{"formula": "surface reaction AlH2F_ads → AlH2_ads + F_ads on single-crystal Ru(0001)", "xc": "optB88-vdW//rev-vdW-DF2", "remark": "the same calculation in rev-vdW-DF2 missed its lab check", "activation barrier relative to the adsorbed reactant [eV]": 1.88, "energy of the activated complex relative to the reactant in the gas phase [eV]": -1.47}
{"formula": "the reaction MoO(CH2CHCH2)* → MoO* + CH2CHCH2* on Mo(321)", "xc": "r2SCAN+rVV10//rev-vdW-DF2", "remark": "the same calculation in rev-vdW-DF2 missed its lab check", "activation barrier relative to the adsorbed reactant [eV]": 0.52}